First-principles data

formula; method; remark; energy of the substitutional Br above the most stable state of Br there [eV]; energy of the pair of substitutional Br and a vacancy on Rh sites above the most stable state of Br there [eV]
bulk diffusion of Br in Rh; RPBE; the same calculation in r2SCAN missed its lab check; 0.00; 0.72